The reaction OH* + nPrCOOH → C4H7O2* + H2O (nPrCOOH = butanoic acid) on amorphous SiO2 with 4.1 OH/nm² (10 Pa gas pressure, 1.45 nm² cell) was studied in transition-state theory on HSE06-D3(BJ)//r2SCAN+rVV10 (remark: r2SCAN+rVV10 missed its lab check on sticking probabilities; one patch of a glass that a learned potential made; the slab has a lower form), where its log10 of the site-normalized net reaction rate in s⁻¹ at 150 °C, with competing channels neglected equals -0.1, its log10 of the site-normalized net reaction rate in s⁻¹ at 250 °C, with competing channels neglected equals 0.3, its log10 of the site-normalized net reaction rate in s⁻¹ at 350 °C, with competing channels neglected equals 0.0 and its log10 of the site-normalized net reaction rate in s⁻¹ at 450 °C, with competing channels neglected equals -0.2.

An O atom (bonded to 2 Ga and 1 Zn at 1.91 to 1.98 Å) in amorphous 1:2:1 indium-gallium-zinc oxide (undefected host, quenched structure no. 1) was studied in r2SCAN with semicore states (remark: such values missed their lab check; a learned potential made the glass), where its electric quadrupole coupling constant C_Q of the O-17 nucleus equals 3.50 MHz.

the gas-phase dissociative ionization e⁻ + SiF3(OiPr) → SiF2(OiPr)⁺ + F + 2 e⁻ was studied in B2GP-PLYP-D3(BJ)//ωB97X-D3(BJ) (remark: not checked against measurements), where its thermodynamic threshold energy at 0 K equals 14.50 eV.

Within DFT (r2SCAN), an O atom (bonded to 2 In and 1 Zn; 3.23 Å from the defect) at interstitial H (charge -1; as a hydroxyl; nearest metals In at 2.6 Å, In at 2.7 Å, In at 2.7 Å, Zn at 2.9 Å and Zn at 3.1 Å) in amorphous oxide of In and Zn in the atomic ratio 1:1 (remark: such values missed their lab check; a learned potential made the glass; metals trap two of the electrons, and in HSE06 such forms are almost never as stable as charge +1; includes a lasting rearrangement of the glass) is found to have an electric quadrupole coupling constant C_Q of the O-17 nucleus of 5.04 MHz and a η_Q of 0.50.